First-principles data

formula; space group; system; theory; result
tetragonal Ni2 Pd1 Ti3; P4/mmm, tetragonal; (110) surface plane, 7.9 Å thick film; HSEsol; work function Φ 4.12 eV
Rb4KI5; I4/mmm; (110) surface, 14.5 Å film; N12; ionization energy 5.29 eV
monoclinic Cu2 Ge1 Hg1 S3 Se1; Cm, monoclinic; -; GGA-PBEsol; formation energy from the elements -0.31 eV/atom
TiCoAl; P63/mmc; Zn substituting for Al (site 1 of 2), 1 in 12; r²SCAN; energy of substitution 0.48 eV